DFT results

Ba2In5Al3 (P-4m2), +0.75% (001) biaxial strain; MACE-MPA-0 (machine-learned potential); energy relative to the unstrained structure: 0.500 meV per atom; ⟨σ∥⟩ (tension positive): 0.369 GPa
In2F3 (C2/m), +1.5% biaxial strain in the (001) plane; GGA-PBEsol; energy relative to the unstrained structure: 0.995 meV per atom; ⟨σ∥⟩ (tension positive): 0.818 GPa
BaZn2As2 (P-3m1), +2% biaxial strain in the (0001) plane; PET-OMAD-S (machine-learned potential); energy relative to the unstrained structure: 5.840 meV per atom; ⟨σ∥⟩ (tension positive): 1.932 GPa
monoclinic HfO2, +1.5% shear deformation between [010] and [001]; GGA-PBEsol; energy relative to the unstrained structure: 0.827 meV per atom; shear stress: 1.560 GPa
MgCd2Hg2Se5 (I-4m2), +1.6% (001) biaxial strain; PET-OMAD-S (machine-learned potential); energy relative to the unstrained structure: 1.601 meV per atom; ⟨σ∥⟩ (tension positive): 0.583 GPa
vysotskite (PdS) (P4_2/m), under uniaxial strain of -1.2% in the [100] direction; r²SCAN; energy relative to the unstrained structure: 0.885 meV per atom; tension-positive uniaxial stress: -1.324 GPa
gamma-GaSe, under uniaxial strain of +1.6% in the [1-100] direction; LDA; energy relative to the unstrained structure: 1.635 meV per atom; tension-positive uniaxial stress: 1.356 GPa
Cu6SiGe (Pmm2), under uniaxial strain of -1% in the [100] direction; MACE-MPA-0 (machine-learned potential); energy relative to the unstrained structure: 0.464 meV per atom; tension-positive uniaxial stress: -1.195 GPa
WAl5 (R32), (10-10)-plane biaxial strain: +2%, cell clamped out of plane; EAM (force field); energy relative to the unstrained structure: 6.616 meV per atom; ⟨σ∥⟩ (tension positive): 2.843 GPa
SrCaF4 (P4/mmm), -3% (001) biaxial strain; PET-OMAD-S (machine-learned potential); energy relative to the unstrained structure: 13.30 meV per atom; ⟨σ∥⟩ (tension positive): -5.081 GPa
Sr3TiFe2O9 (P4/mmm), under uniaxial strain of -1.6% in the [110] direction; PET-OMat-S (machine-learned potential); energy relative to the unstrained structure: 2.217 meV per atom; tension-positive uniaxial stress: -3.747 GPa
Sr3GeO (Pnma), +2.4% uniaxial strain along [010], other dimensions held; PET-OMat-S+D3(BJ) (machine-learned potential); energy relative to the unstrained structure: 3.793 meV per atom; tension-positive uniaxial stress: 1.946 GPa
CoNi4 (I4/m), +3% shear deformation between [110] and [001]; PET-OMat-S (machine-learned potential); energy relative to the unstrained structure: 4.139 meV per atom; shear stress: 4.124 GPa
Ag2CdSnTe4 (I-42m), under uniaxial strain of +1% in the [001] direction; GGA-PBEsol; energy relative to the unstrained structure: 0.223 meV per atom; tension-positive uniaxial stress: 0.231 GPa
tetradymite-type Bi2Te2Se, under uniaxial strain of +1.5% in the [11-20] direction; GFN1-xTB (tight binding); energy relative to the unstrained structure: 0.654 meV per atom; tension-positive uniaxial stress: 0.471 GPa
In2B2Al3As7 (R3m), -2% (0001) biaxial strain; PET-OMat-S (machine-learned potential); energy relative to the unstrained structure: 7.040 meV per atom; ⟨σ∥⟩ (tension positive): -2.570 GPa